Task: estimate the rVV10 result for a Ta-for-Zr substitution in TiZrSe4 (space group P2/m) (1 in 4).
Answer: energy of substitution 1.69 eV

Task: estimate the MACE-MPA-0 (machine-learned potential) result for a Ni-for-Rh substitution in RhIrHfSc (space group F-43m) (1 in 8).
Answer: energy of substitution 0.91 eV

Q: What does LDA give for As substituting for Te in Pd7SnP2Te2 (space group I4/mmm) (1 in 4) (remark: doubtful: it includes the strain energy of another functional's geometry)?
A: The energy of substitution is 0.60 eV.

Task: estimate the LDA result for an As-for-Te substitution (next to 4 Pb and 2 Sn) in SnPbSTe (space group P-1) (1 in 8) (remark: doubtful: it includes the strain energy of another functional's geometry).
Answer: energy of substitution 0.72 eV